Relaxed structures from a DFT study of interstitial O near the interface of nitrided SiO2 on Si(110)

They can include metastable forms and reference structures, such as a clean host or a free molecule. Learned potentials proposed many of the starting structures, and made any amorphous part.

A periodic cell (H4N8O69Si155, charge +1, net moment 1 μB), relaxed in HSE06:
236
Lattice="10.8886 0 0 0 11.5491 0 -0.726 -0.4287 31.4864" pbc="T T T"
Si 1.355 7.773 0.5
Si 2.575 5.649 0.666
Si 7.778 1.766 0.85
Si 7.993 5.509 0.935
Si 6.713 7.492 0.924
Si 2.846 9.526 0.869
Si 6.573 11.333 0.915
Si 7.997 9.45 1.033
Si 1.29 11.345 0.97
Si 2.388 1.891 1.058
Si 1.119 3.867 1.077
Si 6.538 3.693 1.155
Si 10.808 7.613 2.516
Si 9.362 1.776 2.669
Si 3.877 5.703 2.705
Si 9.388 5.714 2.807
Si 5.34 7.534 2.84
Si 3.827 1.773 2.935
Si 10.642 3.748 2.917
Si 4.008 9.479 2.875
Si 9.4 9.495 2.898
Si 5.261 11.429 2.861
Si 10.77 11.413 2.863
Si 5.145 3.73 2.974
Si 1.188 7.589 4.508
Si 8.034 1.802 4.644
Si 2.531 5.66 4.64
Si 8.02 5.674 4.746
Si 2.552 9.492 4.711
Si 6.677 11.447 4.735
Si 1.177 3.727 4.776
Si 6.665 3.731 4.755
Si 6.659 7.578 4.773
Si 8.019 9.494 4.801
Si 1.183 11.421 4.808
Si 2.523 1.79 4.856
Si -0.146 7.582 6.427
Si 9.339 1.811 6.627
Si 3.949 5.63 6.55
Si 3.955 9.531 6.61
Si 3.913 1.81 6.738
Si 5.31 3.712 6.667
Si 10.705 3.731 6.685
Si 9.37 5.675 6.679
Si 5.277 7.574 6.66
Si 9.362 9.489 6.727
Si 5.306 11.446 6.656
Si 10.693 11.42 6.702
Si 1.372 7.583 8.208
Si 2.612 5.614 8.469
Si 2.607 9.544 8.513
Si 2.515 1.802 8.647
Si 7.972 1.802 8.568
Si 6.624 3.749 8.606
Si 1.165 3.752 8.598
Si 7.995 5.673 8.621
Si 6.602 7.581 8.608
Si 1.158 11.418 8.619
Si 6.613 11.422 8.621
Si 7.981 9.485 8.653
O 0.263 7.575 9.383
Si -0.215 -0.138 10.548
Si 9.326 1.809 10.5
Si -0.21 3.744 10.521
Si 5.228 3.735 10.511
Si 3.857 5.668 10.474
Si 5.227 7.578 10.515
Si 3.856 9.502 10.512
Si 5.226 -0.129 10.556
Si 3.868 1.809 10.568
Si 9.209 5.607 10.651
Si 9.206 9.568 10.672
Si 10.428 7.585 10.826
Si 7.934 1.795 12.419
Si 1.134 3.728 12.44
Si 2.484 5.662 12.404
Si 2.493 9.508 12.446
Si 1.133 -0.111 12.471
Si 6.528 -0.081 12.528
Si 2.507 1.794 12.501
Si 6.532 3.696 12.458
Si 7.849 5.624 12.541
Si 1.117 7.592 12.549
Si 6.548 7.596 12.46
Si 7.863 9.544 12.572
Si -0.3 3.715 14.3
Si 5.162 3.693 14.345
Si 3.871 5.661 14.305
Si -0.243 -0.119 14.379
Si 9.253 1.782 14.357
Si 9.265 5.661 14.428
Si 5.208 7.604 14.373
Si 3.868 9.549 14.363
Si 5.233 -0.104 14.5
Si 3.811 1.782 14.474
Si -0.255 7.587 14.458
Si 9.284 9.529 14.457
Si 1.063 3.742 16.167
Si 6.543 3.695 16.215
Si 2.454 5.62 16.155
Si 6.648 7.639 16.239
Si 1.028 -0.13 16.35
Si 2.36 1.81 16.339
Si 7.913 1.791 16.299
Si 7.873 5.638 16.331
Si 1.238 7.615 16.263
Si 2.505 9.573 16.262
Si 6.569 -0.156 16.49
Si 8.035 9.523 16.454
Si 3.888 5.643 17.969
Si 5.184 7.568 18.015
Si 5.192 3.713 18.101
Si -0.21 3.78 18.098
Si 9.39 5.717 18.107
Si 9.276 1.879 18.201
Si -0.029 7.507 18.182
Si 3.75 9.39 18.247
Si -0.303 -0.059 18.333
Si 3.697 1.795 18.256
Si 5.04 -0.093 18.358
Si 9.443 9.388 18.409
O 0.893 3.973 19.315
O 6.291 4.022 19.316
H 8.401 1.94 19.403
O 3.168 5.826 19.432
O 2.714 8.896 19.438
O 5.901 7.474 19.481
O 0.677 0.262 19.607
O 9.03 5.942 19.719
N 0.619 7.093 19.783
O 8.591 9.041 19.773
O 5.584 0.416 19.873
N 3.122 1.421 19.904
Si 1.825 8.071 20.544
Si 1.623 1.058 20.642
Si 4.579 1.299 20.847
Si 10.247 6.345 20.757
Si 1.011 3.922 20.94
Si 5.965 4.047 20.914
Si 3.414 5.687 21.033
O 4.913 2.856 21.11
Si 5.88 7.146 21.059
O 0.867 2.349 21.29
N 5.156 5.556 21.324
Si 8.508 8.471 21.299
O 2.475 4.433 21.447
O 1.084 9.245 21.383
O 7.389 7.331 21.522
N -0.259 4.889 21.607
O 7.298 3.564 21.706
N 2.801 7.168 21.692
O 9.8 7.581 21.713
O 1.981 0.112 21.883
O 5.109 8.31 21.881
O 8.267 9.777 22.187
O 4.646 0.669 22.32
O 8.217 0.918 22.332
Si 1.683 10.224 22.514
Si 7.78 2.434 22.795
Si 3.78 8.133 22.785
O 3.047 9.543 23.051
Si 8.023 11.041 23.139
Si 9.984 4.507 23.175
O 9.149 3.108 23.359
Si 5.493 0.771 23.698
O 6.456 2.118 23.735
O 8.966 5.66 23.66
O 0.632 10.429 23.681
O 6.516 11.06 23.737
O 0.459 4.464 24.057
O 4.216 7.576 24.24
O 9.037 10.874 24.374
O 6.74 6.856 24.518
O 4.403 0.685 24.896
Si -0.356 10.62 24.911
Si 8.143 6.165 24.964
Si 5.32 6.989 25.277
Si 0.919 5.174 25.426
O 0.78 6.807 25.387
O 4.806 5.532 25.683
O 9.038 7.296 25.682
O 0.051 0.391 25.755
O 2.388 4.627 25.829
O -0.215 9.294 25.832
H 7.854 5.041 25.863
Si -0.371 7.714 26.14
Si 4.144 -0.062 26.309
O 4.984 10.131 26.306
O -0.234 4.74 26.476
Si 3.824 4.688 26.608
O 5.539 7.745 26.703
O 2.624 11.065 26.72
O 4.656 3.308 26.828
Si -0.425 0.788 27.245
O 8.979 0.145 27.393
Si 5.627 9.181 27.427
O 4.733 0.833 27.506
O -0.439 2.367 27.499
O -0.256 7.454 27.733
O 7.149 9.671 27.658
Si -0.18 3.916 27.844
Si 4.866 2.315 28.089
O 3.568 5.329 28.077
Si 1.91 10.73 28.147
O 0.625 0.135 28.299
O 1.509 9.185 28.396
Si 8.21 10.655 28.358
O 1.271 4.151 28.491
O 9.614 4.53 28.863
Si 0.712 7.875 28.947
O 4.814 9.212 28.856
O 6.227 2.297 28.966
O 9.344 9.724 29.028
O 3.667 2.72 29.075
Si 2.325 5.209 29.113
O 1.764 6.703 29.251
O 2.971 11.043 29.348
O 7.452 -0.003 29.474
O 8.621 2.387 29.808
Si 7.273 1.53 29.962
Si 4.011 9.993 30.04
Si 9.147 3.844 30.244
H 2.747 0.984 30.511
N -0.085 8.025 30.482
Si 9.695 9.339 30.547
Si 3.463 3.111 30.624
N 2.671 4.65 30.7
O 8.091 4.8 31.008
O 3.141 9.045 31.035
O 4.997 10.855 30.982
N 2.667 1.734 31.191
O -0.483 3.541 31.186
H 5.112 7.103 31.205
O -0.532 10.652 31.244
O 4.905 3.361 31.287
O 8.318 8.931 31.261

A periodic cell (H8N16O137Si310), relaxed in HSE06:
471
Lattice="10.8886 11.5491 0 -10.8886 11.5491 0 -0.726 -0.4287 31.4864" pbc="T T T"
Si 1.338 7.775 0.513
Si 1.345 19.327 0.543
Si 2.56 5.651 0.678
Si 2.553 17.2 0.692
Si -2.913 5.512 0.948
Si -4.195 7.494 0.941
Si 6.702 7.495 0.929
Si -8.06 9.536 0.893
Si 2.828 9.53 0.875
Si -4.334 11.329 0.933
Si 6.559 11.333 0.925
Si -3.13 13.314 0.864
Si 7.757 13.321 0.865
Si -2.905 17.064 0.943
Si -2.908 9.451 1.045
Si 7.985 9.453 1.044
Si 1.272 11.347 0.98
Si -9.614 11.355 0.989
Si 1.103 3.869 1.088
Si -8.512 13.446 1.071
Si 2.37 13.44 1.068
Si 1.099 15.412 1.091
Si -4.362 15.246 1.162
Si 6.516 15.248 1.17
Si -0.101 7.616 2.529
Si -0.086 19.167 2.606
Si -1.548 1.787 2.688
Si 3.866 5.703 2.712
Si -1.547 13.32 2.687
Si 3.846 17.264 2.741
Si -1.524 5.717 2.823
Si 5.325 7.54 2.842
Si -1.511 17.263 2.816
Si -0.265 3.757 2.927
Si -5.57 7.54 2.86
Si -6.91 9.473 2.906
Si -1.509 9.494 2.911
Si 3.994 9.482 2.877
Si -5.651 11.424 2.879
Si -0.137 11.414 2.872
Si 5.244 11.436 2.866
Si -7.076 13.32 2.945
Si 3.809 13.324 2.942
Si -0.267 15.296 2.931
Si -1.5 21.049 2.906
Si -0.138 22.975 2.879
Si -5.758 15.28 2.978
Si 5.118 15.291 2.989
Si 1.179 7.588 4.515
Si 2.519 5.664 4.646
Si 2.538 9.497 4.715
Si 6.664 11.454 4.737
Si -2.883 13.342 4.662
Si 8.004 13.372 4.662
Si -2.886 17.228 4.741
Si 2.501 17.221 4.686
Si 1.151 19.139 4.653
Si 1.167 3.728 4.783
Si -2.894 5.686 4.766
Si -4.26 7.579 4.799
Si 6.647 7.58 4.772
Si -8.365 9.492 4.755
Si -2.894 9.495 4.818
Si 7.999 9.505 4.796
Si -9.721 11.424 4.822
Si -4.247 11.434 4.763
Si 1.171 11.42 4.813
Si -4.234 15.278 4.757
Si 1.162 15.274 4.79
Si 6.626 15.298 4.783
Si -8.381 13.343 4.865
Si 2.507 13.343 4.863
Si -0.155 7.587 6.434
Si -1.558 1.817 6.632
Si 3.945 5.63 6.551
Si 3.949 9.532 6.607
Si -1.557 13.355 6.632
Si 3.879 17.207 6.624
Si -0.199 19.136 6.618
Si -0.194 3.74 6.69
Si -1.527 5.676 6.686
Si -5.648 7.581 6.691
Si 5.266 7.581 6.659
Si -7.002 9.507 6.679
Si -1.535 9.485 6.731
Si -5.628 11.427 6.691
Si -0.207 11.421 6.707
Si 10.678 11.431 6.714
Si 5.295 11.453 6.655
Si -6.981 13.361 6.739
Si 3.906 13.358 6.738
Si -5.587 15.266 6.666
Si -0.197 15.281 6.696
Si 5.263 15.293 6.702
Si -1.55 17.207 6.677
Si -1.56 21.055 6.723
Si 1.374 7.584 8.206
Si 2.61 5.62 8.471
Si 2.604 9.548 8.513
Si 1.165 3.756 8.598
Si -2.902 5.68 8.63
Si -4.293 7.579 8.619
Si 6.604 7.579 8.597
Si -8.372 9.513 8.594
Si 7.961 9.505 8.634
Si -9.727 11.442 8.622
Si -4.274 11.418 8.623
Si 1.159 11.412 8.616
Si 6.605 11.432 8.618
Si 2.52 13.343 8.647
Si -8.368 13.37 8.647
Si -2.923 13.351 8.569
Si 7.965 13.363 8.569
Si -4.276 15.286 8.607
Si 1.167 15.275 8.603
Si 6.62 15.301 8.612
Si -2.915 17.21 8.603
Si 2.518 17.206 8.557
Si 1.159 19.134 8.558
Si -2.914 9.486 8.658
O 0.268 7.572 9.383
Si -1.559 1.816 10.495
Si -0.207 3.753 10.522
Si 3.866 5.67 10.47
Si -5.668 7.585 10.524
Si 5.235 7.584 10.506
Si -7.023 9.511 10.522
Si 3.867 9.498 10.503
Si -11.095 11.436 10.535
Si -0.21 11.411 10.545
Si -1.558 13.345 10.495
Si -5.658 15.291 10.512
Si -0.202 15.276 10.511
Si 5.231 15.285 10.514
Si -1.558 17.209 10.53
Si 3.865 17.207 10.49
Si -0.199 19.137 10.503
Si -1.672 5.606 10.65
Si -5.655 11.43 10.554
Si 5.232 11.422 10.551
Si -7.009 13.36 10.565
Si 3.879 13.352 10.565
Si -1.564 21.059 10.553
Si -1.675 9.563 10.668
Si -0.454 7.585 10.828
Si 1.149 3.726 12.434
Si 2.495 5.668 12.399
Si 6.594 7.593 12.423
Si -8.376 9.517 12.449
Si 2.505 9.511 12.438
Si -2.944 13.347 12.41
Si 7.945 13.348 12.41
Si -4.288 15.279 12.415
Si 1.152 15.271 12.429
Si -2.939 17.217 12.448
Si 2.503 17.21 12.411
Si 1.147 19.139 12.442
Si -3.032 5.629 12.539
Si -4.331 7.593 12.457
Si 1.129 7.59 12.544
Si 7.959 9.509 12.48
Si -9.738 11.437 12.457
Si 1.148 11.432 12.462
Si 6.594 11.429 12.482
Si -4.348 11.467 12.523
Si -8.37 13.349 12.493
Si 2.518 13.343 12.493
Si 6.546 15.24 12.454
Si -3.019 9.547 12.567
Si -1.616 1.779 14.343
Si -0.287 3.72 14.293
Si 3.904 5.664 14.284
Si 5.245 7.608 14.342
Si 3.898 9.539 14.342
Si -1.616 13.328 14.343
Si 5.177 15.243 14.338
Si -5.676 15.265 14.307
Si -0.282 15.266 14.287
Si 3.891 17.206 14.308
Si -1.608 5.657 14.418
Si -5.669 7.609 14.371
Si -7.002 9.548 14.364
Si -1.59 9.527 14.446
Si -11.115 11.435 14.363
Si -0.231 11.431 14.368
Si -7.038 13.346 14.45
Si 3.85 13.311 14.449
Si -1.589 17.214 14.381
Si -0.221 19.141 14.375
Si -1.572 21.068 14.412
Si -0.246 7.592 14.452
Si 5.28 11.427 14.461
Si -5.641 11.451 14.492
Si 2.48 5.627 16.134
Si 1.095 15.278 16.146
Si 2.469 17.172 16.148
Si 1.09 3.743 16.152
Si -4.223 7.635 16.234
Si 1.26 7.612 16.247
Si 6.671 7.634 16.219
Si 2.528 9.573 16.243
Si -4.318 15.248 16.195
Si 6.562 15.239 16.206
Si 1.254 19.162 16.209
Si -3.003 5.641 16.321
Si -8.37 9.576 16.255
Si -9.832 11.424 16.328
Si 1.053 11.412 16.332
Si -2.96 13.344 16.282
Si 7.927 13.34 16.281
Si -8.499 13.372 16.314
Si 2.39 13.352 16.312
Si -2.988 17.195 16.289
Si -2.842 9.527 16.443
Si 8.061 9.52 16.414
Si -4.3 11.393 16.481
Si 6.596 11.382 16.467
Si 3.911 5.641 17.95
Si -5.693 7.568 18.003
Si 5.2 7.569 17.992
Si 3.905 17.189 17.957
Si -0.191 3.784 18.078
Si -1.479 5.715 18.091
Si -5.682 15.264 18.078
Si -0.186 15.327 18.07
Si 5.201 15.261 18.086
Si -1.47 17.262 18.069
Si -0.012 19.061 18.141
Si -1.591 1.881 18.177
Si -0.013 7.511 18.164
Si -7.118 9.389 18.235
Si 3.773 9.387 18.228
Si -7.169 13.338 18.237
Si 3.721 13.331 18.234
Si -1.589 13.427 18.179
Si -0.282 -0.054 18.307
Si -5.834 11.457 18.346
Si -0.283 11.489 18.313
Si 5.06 11.453 18.338
Si -1.427 9.388 18.39
Si -1.421 20.938 18.374
O 0.906 3.973 19.306
O 0.909 15.522 19.3
O -4.584 15.563 19.303
O 6.298 15.562 19.31
H -2.459 1.945 19.385
O 3.185 5.83 19.416
O -8.155 8.908 19.438
O 2.733 8.903 19.428
H -2.457 13.493 19.386
O 3.185 17.378 19.424
O -4.979 7.47 19.476
O 5.912 7.476 19.466
O -10.202 11.812 19.597
O 0.689 11.806 19.6
O -1.842 5.944 19.707
O -1.838 17.487 19.685
O -2.279 20.595 19.743
N 0.634 7.096 19.772
O -2.281 9.044 19.761
N 0.637 18.646 19.752
O -5.295 11.957 19.874
O 5.599 11.956 19.865
N -7.756 12.974 19.895
N 3.136 12.966 19.89
Si 1.842 8.075 20.526
Si 1.838 19.622 20.524
Si -9.255 12.608 20.627
Si 1.637 12.606 20.626
Si -0.626 6.349 20.741
Si -0.624 17.895 20.72
Si -6.302 12.848 20.835
Si 4.591 12.84 20.83
Si 1.023 3.923 20.927
Si 1.023 15.47 20.922
Si -4.914 15.594 20.896
Si 5.971 15.59 20.904
Si 3.427 5.689 21.013
Si 5.894 7.145 21.04
Si 3.425 17.235 21.021
Si -4.998 7.141 21.051
O -5.961 14.403 21.108
O 4.926 14.396 21.113
O 0.88 2.351 21.285
N -5.722 5.552 21.321
Si -2.369 8.471 21.28
O 0.88 13.898 21.277
N -5.719 17.105 21.31
Si -2.364 20.02 21.263
O 2.486 4.439 21.436
O 1.098 9.243 21.376
O 2.484 15.982 21.438
O 1.091 20.787 21.377
O -3.489 7.333 21.515
O -3.484 18.883 21.501
N -0.246 4.893 21.601
N -0.246 16.443 21.59
O -3.583 3.564 21.701
N 2.816 7.171 21.677
O -1.077 7.582 21.703
O -3.581 15.118 21.698
N 2.809 18.717 21.681
O -1.074 19.127 21.681
O -5.766 8.302 21.884
O 5.129 8.305 21.878
O -8.909 11.661 21.875
O 1.987 11.665 21.877
O -2.615 9.777 22.174
O 8.285 9.773 22.164
O -6.24 12.223 22.316
O 4.655 12.21 22.309
O -2.662 12.471 22.324
O 8.227 12.464 22.319
Si -9.198 10.221 22.502
Si 1.697 10.225 22.502
Si -3.101 2.431 22.783
Si -7.103 8.13 22.773
Si 3.793 8.132 22.77
Si -3.101 13.988 22.784
O -7.831 9.544 23.039
O 3.064 9.545 23.039
Si -2.858 11.042 23.123
Si 8.034 11.034 23.117
Si -0.901 4.509 23.162
Si -0.897 16.068 23.156
O -1.732 3.106 23.349
O -1.733 14.667 23.349
O -1.916 17.22 23.647
O -1.927 5.656 23.651
O -10.24 10.419 23.683
O 0.652 10.425 23.68
O -4.364 11.063 23.727
O 6.527 11.05 23.719
Si -5.389 12.322 23.689
Si 5.502 12.31 23.684
O -4.423 13.668 23.729
O 6.468 13.656 23.727
O 0.453 4.467 24.061
O 0.458 16.027 24.054
O -6.676 7.576 24.237
O 4.22 7.576 24.233
O -1.841 10.873 24.356
O 9.046 10.866 24.356
O -4.156 6.847 24.521
O -4.15 18.397 24.519
Si -0.349 10.618 24.899
O -6.476 12.231 24.895
O 4.416 12.224 24.889
Si -0.352 22.161 24.903
Si -2.748 6.161 24.955
Si -2.743 17.707 24.954
Si -5.577 6.991 25.278
Si 5.318 6.99 25.275
Si 0.911 5.173 25.431
O 0.775 6.806 25.397
Si 0.91 16.721 25.432
O 0.774 18.354 25.41
O -6.097 5.539 25.696
O 4.797 5.538 25.692
O -1.855 7.296 25.671
O -1.856 18.834 25.692
O 0.045 0.385 25.753
O 2.38 4.626 25.834
O -0.218 9.294 25.825
O 0.048 11.939 25.75
O 2.378 16.174 25.84
H -3.028 16.573 25.84
O -0.224 20.839 25.833
H -3.029 5.037 25.857
Si -0.379 7.716 26.14
Si -0.381 19.261 26.155
O -5.907 10.134 26.313
O 4.997 10.139 26.316
Si -6.747 11.489 26.309
Si 4.146 11.487 26.305
O -0.242 4.739 26.483
O -0.245 16.278 26.477
Si 3.815 4.691 26.617
Si 3.811 16.243 26.623
O -5.357 7.748 26.704
O 5.538 7.749 26.7
O -8.267 11.061 26.723
O 2.626 11.053 26.712
O -6.239 14.863 26.838
O 4.648 14.867 26.843
Si -0.432 0.784 27.243
Si -0.429 12.33 27.243
Si -5.272 9.181 27.437
Si 5.627 9.178 27.436
O -1.913 11.686 27.392
O 8.975 11.685 27.394
O -0.454 2.364 27.494
O -6.166 12.388 27.506
O 4.715 12.392 27.503
O -0.444 13.908 27.503
O -0.277 7.463 27.734
O -3.749 9.669 27.667
O 7.15 9.662 27.676
Si -0.192 3.911 27.85
Si -0.192 15.459 27.85
O -0.273 19.011 27.75
O 3.554 5.33 28.084
Si 1.91 10.721 28.142
Si -6.032 13.867 28.099
Si 4.85 13.868 28.102
O 3.551 16.883 28.092
Si -8.984 10.728 28.152
O -10.266 11.688 28.296
O 0.625 11.676 28.29
O -9.395 9.187 28.409
O 1.502 9.178 28.392
Si -2.687 10.655 28.364
Si 8.208 10.654 28.372
O 1.261 4.141 28.493
O 1.257 15.703 28.498
O -1.287 4.525 28.868
O -6.089 9.21 28.863
O 4.806 9.205 28.859
O -1.292 16.07 28.863
Si 0.694 7.876 28.951
O -1.555 9.724 29.034
O -4.672 13.846 28.974
O 6.209 13.842 28.979
Si 0.694 19.428 28.97
O -1.542 21.279 29.041
Si 2.308 5.205 29.12
O -7.233 14.271 29.082
O 3.65 14.275 29.085
Si 2.307 16.761 29.131
O 1.739 6.696 29.244
O 2.969 11.038 29.34
O 1.747 18.255 29.26
O -7.923 11.042 29.351
O -3.446 11.549 29.472
O 7.447 11.55 29.478
O -2.284 2.39 29.813
O -2.28 13.934 29.819
Si 4.002 9.988 30.046
Si -3.629 13.077 29.978
Si 7.259 13.079 29.979
Si -6.889 9.992 30.054
Si -1.755 3.845 30.255
Si -1.755 15.393 30.252
N -0.1 8.026 30.485
H -8.152 12.536 30.523
H 2.729 12.532 30.517
N -0.098 19.575 30.509
Si -1.209 9.339 30.557
Si -7.437 14.663 30.634
Si 3.442 14.661 30.638
Si -1.203 20.893 30.567
N 2.655 4.652 30.706
N 2.648 16.201 30.717
O -2.811 4.8 31.018
O 3.121 9.045 31.033
O 4.989 10.849 30.984
O -5.9 10.854 30.989
O -2.812 16.35 31.009
O -7.765 9.053 31.052
O -0.493 3.54 31.188
H -5.794 7.106 31.22
H 5.11 7.109 31.204
O -0.547 10.654 31.247
N -8.234 13.287 31.2
N 2.645 13.282 31.195
O -0.493 15.096 31.189
O -2.589 8.934 31.266
O -5.993 14.918 31.288
O 4.884 14.911 31.297
O -2.59 20.49 31.262
O -0.544 22.208 31.257
